Calculated properties

crystal  symmetry  method  Im ε_inter at ħω = 0.5 eV  Im ε_inter at ħω = 0.75 eV  Im ε_inter at ħω = 1 eV  Im ε_inter at ħω = 1.25 eV  Im ε_inter at ħω = 1.5 eV  Im ε_inter at ħω = 2 eV
PdIr3Mg2Si4  No. 115  r²SCAN  52  53  42  36  31  21